Task: estimate the r²SCAN result for In on Ti's site in anatase TiO2 [I41/amd] (remark: the spin is unsure; this charge state isn't settled).
Answer: local moment on the In atom (charge 0, in its PAW sphere) -0.01 μB